Crystal; Symmetry; Case; Theory; Remark; Result
monoclinic CoRuP2; P21/m, no. 11; -; PBEsol+DMFT; -; "largest lasting moment of a d shell in the paramagnet 0.086 μB; largest instantaneous moment of a d shell 1.426 μB; mass enhancement of the quasiparticles 1.179"
cubic FeCo7; Fm-3m, no. 225; Al replacing Fe (Al_Fe), sublattice concentration 1/4; PBEsol+DMFT; -; "largest lasting moment of a d shell in the paramagnet 2.006 μB; largest instantaneous moment of a d shell 2.480 μB"
tetragonal Hf4CoP(101) slab; P4/mcc, no. 124; d_slab = 6.1 Å; PBEsol+DMFT; -; "largest lasting moment of a d shell in the paramagnet 0.095 μB; largest instantaneous moment of a d shell 1.437 μB"
tetragonal Ir8Co(100) slab; I4/mmm, no. 139; d_slab = 4.0 Å; PBEsol+DMFT; -; "largest lasting moment of a d shell in the paramagnet 1.197 μB; largest instantaneous moment of a d shell 1.742 μB"
rhombohedral LaIrNi2(11-20) slab; R3m, no. 160; d_slab = 6.3 Å; PBEsol+DMFT; -; "largest lasting moment of a d shell in the paramagnet 0.309 μB; largest instantaneous moment of a d shell 1.052 μB; mass enhancement of the quasiparticles 1.609"
tetragonal RuPtNi2Al2(110) slab; P4mm, no. 99; d_slab = 3.9 Å; PBEsol+DMFT; -; "largest lasting moment of a d shell in the paramagnet 0.318 μB; largest instantaneous moment of a d shell 1.555 μB; mass enhancement of the quasiparticles 1.299"
orthorhombic La2FePd3As4; C222, no. 21; Zn replacing Pd (Zn_Pd) (4-fold site), sublattice concentration 1/9; PBEsol+DMFT; not the ground state; "largest lasting moment of a d shell in the paramagnet 2.109 μB; largest instantaneous moment of a d shell 2.443 μB"
cubic VMn2Ga(110) slab; Fm-3m, no. 225; d_slab = 6.1 Å; PBEsol+DMFT; -; "largest lasting moment of a d shell in the paramagnet 3.343 μB; largest instantaneous moment of a d shell 3.542 μB"